First-principles data

Formula	Space group	Case	Functional	Calculated smallest valence-to-conduction band gap at the same k-point [eV]
LaLuSi₂O₇	C2, monoclinic	same cell size and shape as YLuSi₂O₇	AM05	5.037